First-principles data

At the rev-vdW-DF2 level, TaCp(CO)3 adsorbed on N-terminated ε-TaN(10-11) (remark: some starts fell apart, so it may be short-lived) shows a longest C-O bond length within the adsorbate of 1.43 Å.